Computed values

formula & symmetry & case & functional & calculated energy band gap [eV] \\
\hline
ordered Mg$_{0.75}$Zn$_{0.25}$O & Pm$\bar{3}$m & at 10 gigapascals & HSE06 & 4.5 \\